Simulation summary

| compound | system | functional | remark | ¹⁷O QCC (C_Q) [MHz] | η (EFG) |
|---|---|---|---|---|---|
| underdense amorphous InGaZnO4 of density 4.75 g/cm³ | O atom (bonded to 3 In and 1 Zn; 3.18 Å from the defect) at an O vacancy (charge 0; the missing O was bonded to 3 In; nearest metals In at 1.8 Å, In at 1.9 Å, In at 2.3 Å, Ga at 3.2 Å and Zn at 3.6 Å) | r2SCAN meta-GGA | such values missed their lab check; a learned potential made the glass | 3.39 | 0.17 |